Computed values

r2SCAN on r2SCAN+rVV10 geometries gives a Xe atom (in FXe; bonded to F, and to O of the surface) of reacted XeF2 (split into FXe (on O) and F (on Si)) on dried a-SiO2 with strained, exposed Si atoms and 1.4 free OH groups per nm² (coverage 0.69 per nm²) (remark: one small patch, and a learned potential made the glass; the surface is metastable, as it has a lower form; other products may be lower; less sure, as electrons probably drifted into a level that the hole pulls down) a final-state Bader charge of Xe, including the core-hole charge of 1.53 e and an adsorbate's uptake of Bader electrons in response to core ionisation (overstates the charge transfer) of 0.43. r2SCAN on r2SCAN+rVV10 geometries predicts that a Xe atom (bonded to Zr of the surface) of reacted XeF2 (split into Xe (on Zr) and 2 × F (on Zr)) on clean (-111)-oriented monoclinic ZrO2 surface (coverage 0.75 per nm²) (remark: other products may be lower) has an atoms-in-molecules (AIM) charge on Xe in the ground state of 0.05 e, a final-state Bader charge of Xe, including the core-hole charge of 0.95 e and an adsorbate's uptake of Bader electrons in response to core ionisation (overstates the charge transfer) of 0.12. r2SCAN+rVV10 predicts that one Xe atom in organosilicate glass (SiCOH) with one methyl group to three Si (modelled as Si30C10O55H30) (at one cell's bottleneck, centred 2.05 Å from the nearest atom of the undisturbed glass, closest contact Xe to H 2.82 Å, at the transition state) (remark: the glass is a bond-switching model) has a Xe Bader charge of 0.05 e, a maximum displacement magnitude among the glass matrix atoms of 1.96 Å and a distortion energy of the glass matrix of 0.46 eV. r2SCAN+rVV10 predicts that one Xe atom in organosilicate glass (SiCOH) with one methyl group to each Si (modelled as Si22C22O33H66) (at one cell's bottleneck, centred 1.77 Å from the nearest atom of the undisturbed glass, closest contact Xe to H 2.82 Å, at the transition state) (remark: the glass is a bond-switching model) has a Xe Bader charge of 0.02 e, a maximum displacement magnitude among the glass matrix atoms of 2.74 Å, a distortion energy of the glass matrix of 0.33 eV and a deformation energy E_def remaining after guest removal of 0.09 eV.